Simulation summary

| Compound | Space group | System | Method | Remark | Largest spin moment on one atom [μB] |
|---|---|---|---|---|---|
| Na5 O6 Pu1 | C2/m, #12 | - | DFT-r2SCAN | - | 1.183 |
| Bi<sub>2</sub>SrS<sub>4</sub> | Cmcm | As incorporated on the S sublattice (As<sub>S</sub>) (next to 4 Bi), 1 in every 16 substituted | DD-RSH-CAM | doubtful: differences from other cells or methods may come from unequal k-meshes, smearings or other settings | 0.577 |
| Y<sub>2</sub>CI<sub>2</sub> | P-3m1 | neutral C vacancy (V<sub>C</sub>), supercell size: 45 atoms | DFT (LDA) | - | 0.000 |
| VPtSe4 | - | 2D form | GAM | - | 1.450 |